Computed values

## La-doped tetragonal ZrO2 (P42/nmc, 12.5% cation substitution, 3.12% of O sites vacant for charge compensation) with dopants sequentially filling adjacent cation planes perpendicular to the b axis of the polar phase, stress-free, Zr28La4O62 cell
r2SCAN+rVV10 results
remark: the tetragonal cell is distorted, and is tetragonal only on average
effective coordination number of lanthanum: 7.7
average bond length of La: 2.451 angstrom
effective coordination number of zirconium: 6.6
average bond length of Zr: 2.149 angstrom
effective coordination number of oxygen: 3.3
average bond length of O: 2.166 angstrom

## vacancy-compensated antipolar Pbca-HfO2 (6.25 cation% La, 6.25 cation% Al, 3.12% of O sites vacant), stress-free, one quasi-random Hf28La2Al2O62 cell
r2SCAN+rVV10 results
effective coordination number of lanthanum: 6.8
average bond length of La: 2.411 angstrom
effective coordination number of hafnium: 6.5
average bond length of Hf: 2.124 angstrom
effective coordination number of aluminum: 5.3
average bond length of Al: 1.932 angstrom

## La/Ta co-substituted Pca2₁ Hf0.5Zr0.5O2 (La on 6.25% of cation sites, Ta on 6.25% of cation sites), (001) film at 0% biaxial strain, one quasi-random Hf14Zr14La2Ta2O64 cell
r2SCAN+rVV10 results
effective coordination number of lanthanum: 6.8
average bond length of La: 2.372 angstrom
effective coordination number of hafnium: 6.7
average bond length of Hf: 2.134 angstrom
effective coordination number of zirconium: 6.7
average bond length of Zr: 2.148 angstrom

## monoclinic (P21/c) Hf0.5Zr0.5O2 with La on 6.25% of the cation sites, Al on 6.25% of the cation sites and compensating vacancies on 3.12% of the O sites, stress-free, one quasi-random Hf14Zr14La2Al2O62 cell
r2SCAN+rVV10 results
effective coordination number of lanthanum: 6.9
average bond length of La: 2.402 angstrom
effective coordination number of hafnium: 6.5
average bond length of Hf: 2.119 angstrom
effective coordination number of zirconium: 6.5
average bond length of Zr: 2.139 angstrom